Computed values

monoclinic InS4Sc2 (space group C2)
functional: DFT-r2SCAN
cell volume per atom: 23 Å³ per atom

hexagonal CuHf5Sb3 (space group P63/mcm)
functional: DFT-r2SCAN
cell volume per atom: 20 Å³ per atom

Mg6VO8 (space group I4/mmm)
functional: r2SCAN+U
cell volume per atom: 10 Å³ per atom

tetragonal Mn4Si2Tb (space group P42/mnm)
functional: DFT-r2SCAN
cell volume per atom: 16 Å³ per atom

Ta2Te4O13 (space group Pc)
functional: DFT-r2SCAN
cell volume per atom: 15 Å³ per atom

rhombohedral B6Rh12Sr (space group R-3m)
functional: DFT-r2SCAN
cell volume per atom: 13 Å³ per atom

orthorhombic Ag2Cl2I (space group Immm)
functional: HSE06+D3
cell volume per atom: 25 Å³ per atom

monoclinic AgInMgTe3 (space group Cm)
functional: DFT-r2SCAN
cell volume per atom: 34 Å³ per atom

Ga4GeS4 (space group Pa-3)
functional: r2SCAN+rVV10
cell volume per atom: 21 Å³ per atom

monoclinic Hg2O4Pb (space group C2/m)
functional: DFT-HSE06
cell volume per atom: 16 Å³ per atom

PrScSi (space group I4/mmm)
functional: DFT-r2SCAN
cell volume per atom: 25 Å³ per atom

trigonal ordered AuIn0.5Ga0.5O2 (space group P-3m1)
functional: DFT-r2SCAN
cell volume per atom: 13 Å³ per atom

tetragonal N3Y2Zr (space group I4/mmm)
functional: DFT-r2SCAN
cell volume per atom: 14 Å³ per atom

Nd3Cu4Sn4 (space group Immm)
functional: r2SCAN+rVV10
cell volume per atom: 22 Å³ per atom

triclinic AsIn3Se6 (space group P-1)
functional: r2SCAN+rVV10
cell volume per atom: 27 Å³ per atom

InO (space group I4/mmm)
functional: r2SCAN+rVV10
cell volume per atom: 18 Å³ per atom